First-principles data

formula	space group	system	method	remark	result
(110) CaZrIr$_{2}$ surface	P4/mmm	11.4 Å thick	DFT-PBEsol	-	surface energy σ 1.76 J/m^2
(010) W$_{7}$Ag surface	Cmmm	11.1 Å thick	DFT-HSE06	-	work function 4.77 eV
La$_{6}$NbO$_{12}$	R-3	Sr$_{\mathrm{La}}$, 1/12 substitution	DFT-r2SCAN	-	length of lattice vector a 10.33 Å; c-axis lattice parameter 9.927 Å; mean distance between the dopant and its 7 nearest neighbours 2.563 Å; relative change in mean atomic volume 0.206 %
Hf2Pt3Ni3	P63/mmc	-	DFT-r2SCAN	-	length of lattice vector a 5.517 Å; c-axis lattice parameter 8.839 Å
(110) Sc$_{5}$AuAl$_{4}$ surface	P4/mmm	9.5 Å thick	DFT-PBEsol	-	work function 3.64 eV
Ga3PAs2	-	(010) film, about 10 Å thick ({10-10} on the underlying hexagonal axes)	optB86b-vdW	-	calculated band gap 0.98 eV
(10-11) Ti$_{2}$Cr$_{2}$C$_{3}$ surface	R-3m	5.1 Å thick	DFT-r2SCAN	doubtful: the reference from which the result counts may be unsound	surface energy σ 2.81 J/m^2
Mn4Fe4Co	I4/mmm	-	PET-OMat-S (machine-learned potential)	-	G$_{VRH}$ 81.68 GPa; aggregate Young's modulus Y (VRH) 211.3 GPa; elastic stiffness c11 232.2 GPa; elastic stiffness c12 137.3 GPa; elastic stiffness c13 140.3 GPa; elastic stiffness c33 234.6 GPa
PtAuCuIn	I-4m2	Fe$_{\mathrm{Pt}}$, 1/8 substitution	DFT (LDA)	doubtful: it includes the strain energy of another functional's geometry	substitution energy 1.63 eV
SrHfPd2	P4/mmm	(110) surface, 4.8 Å film	optB88-vdW	-	DOS near E$_{F}$ (about ±0.2 eV) 0.648 states/eV per atom
Ru2PtAl3	Cmmm	-	DFT-HSE06	-	DOS near E$_{F}$ (about ±0.4 eV) 0.178 states/eV per atom
MnFe4	I4/mmm	(001) surface, 7.0 Å film	DFT-PBEsol	-	DOS near E$_{F}$ (about ±0.2 eV) 1.293 states/eV per atom; spin polarization near the Fermi level -1.00 %; maximum atom-resolved spin moment 2.894 μB
Ba2LaPd4Sn3	C222	Cs substituting for Ba, 1 in 6	r²SCAN+SOC	doubtful: it includes the strain energy of another functional's geometry	substitution energy 1.90 eV
(11-20) Hf$_{2}$CSb surface	R-3m	5.1 Å thick	rev-vdW-DF2	-	DOS near E$_{F}$ (about ±0.2 eV) 0.732 states/eV per atom
Sn3Ge3Si8	P1	-	SG4	-	DOS near E$_{F}$ (about ±0.4 eV) 0.081 states/eV per atom
Nb$_{2}$Fe$_{3}$Co	R-3m	Pt$_{\mathrm{Co}}$, 1/4 substitution	DFT-PBEsol	-	substitution energy -0.34 eV